Relaxed structures from a DFT study of the gas-phase protolysis InCl3 + CH3CH(CH3)OH → In(CH3CH(CH3)O)Cl2 + HCl

They can include metastable forms and fragments. Learned potentials proposed many of the starting structures.

The reactants' complex (3 C, 3 Cl, 8 H, 1 In and 1 O atoms, singlet), relaxed in ωB97X-D3(BJ):
16
pbc="F F F"
In -1.324 1.869 -0.751
Cl -2.987 1.231 -2.24
Cl -1.877 1.818 1.499
Cl 0.286 3.384 -1.404
C -0.193 -1.61 0.838
H 0.495 -2.168 1.491
H -0.845 -2.342 0.335
H -0.815 -0.951 1.464
C 0.602 -0.795 -0.168
H 1.203 -1.458 -0.813
C 1.496 0.257 0.458
H 1.989 0.865 -0.314
H 0.919 0.92 1.123
H 2.272 -0.234 1.065
O -0.309 -0.087 -1.07
H -0.913 -0.699 -1.514
